Compound, Symmetry, Case, Theory, Remark, Result
AlIr, Pm-3m, "freestanding NW (wire axis ∥ [100], D = 0.96 nm), 16 atoms/cell, cell formula Al8Ir8", DFT-r2SCAN, this method missed its lab check on elements' work functions, work function 4.58 eV
an isolated pair of neutral O and Tc atoms, -, "lowest electronic state found, relative to the separate atoms", scalar-relativistic MP2, not checked against measurements, interaction energy ΔE_int at 1.3 Å 0.036 eV; interaction energy ΔE_int at 1.4 Å -3.098 eV; interaction energy ΔE_int at 1.5 Å -4.548 eV
monoclinic HfO2, P21/c, "N on O's site next to N on O's site, charge +2, spin 1, on the O site with 3 Hf at a mean 2.08 Å and the O site with 3 Hf at a mean 2.08 Å, about C1 symmetry", DFT-HSE06, -, total spin population on the Hf atoms 0.19 electrons; total spin population on the N atoms 1.61 electrons; total spin population on the O atoms 0.20 electrons
isolated neutral P–Ir diatomic system, -, "different orbitals for different spins, lowest state found", scalar-relativistic r2SCAN, -, expectation value of the S² operator with the atoms 0.6 Å apart 2.01; expectation value of the S² operator with the atoms 0.7 Å apart 2.01; expectation value of the S² operator with the atoms 0.8 Å apart 2.01; expectation value of the S² operator with the atoms 0.9 Å apart 2.02; expectation value of the S² operator with the atoms 1 Å apart 2.01; expectation value of the S² operator with the atoms 1.1 Å apart 2.01